Computed values

* CuGaTe2 in R3m, no. 160: r²SCAN+rVV10 Cu–Te nearest-neighbor distance 2.53 angstrom, Ga–Te nearest-neighbor distance 2.55 angstrom
* MnInCr4S8 in F-43m: r2SCAN meta-GGA Mn–S nearest-neighbor distance 2.40 angstrom, Cr–S nearest-neighbor distance 2.41 angstrom, In–S nearest-neighbor distance 2.47 angstrom
* RbLi(NH2)2 in Pnma: r²SCAN+rVV10 N–H nearest-neighbor distance 1.02 angstrom, Li–N nearest-neighbor distance 2.04 angstrom, Rb–N nearest-neighbor distance 2.92 angstrom
* AgB4O6F in C2, no. 5: r2SCAN meta-GGA B–O nearest-neighbor distance 1.34 angstrom, B–F nearest-neighbor distance 1.41 angstrom, Ag–O nearest-neighbor distance 2.46 angstrom
* C40 TaSi2 in P6222, no. 180: r2SCAN meta-GGA dNN(Si–Si) 2.55 angstrom, Ta–Si nearest-neighbor distance 2.60 angstrom
* CaAu2SiTe4 in I222, no. 23: r²SCAN+rVV10 Si–Te nearest-neighbor distance 2.54 angstrom, Au–Te nearest-neighbor distance 2.60 angstrom, Ca–Te nearest-neighbor distance 3.15 angstrom
* Ca3Pd4Ge4 in Immm, no. 71: r2SCAN meta-GGA dNN(Ge–Ge) 2.41 angstrom, Pd–Ge nearest-neighbor distance 2.44 angstrom, Ca–Ge nearest-neighbor distance 3.18 angstrom, Ca–Pd nearest-neighbor distance 3.21 angstrom
* ZnNi3O7 in R-3, no. 148: r²SCAN+U Ni–O nearest-neighbor distance 1.83 angstrom, Zn–O nearest-neighbor distance 1.93 angstrom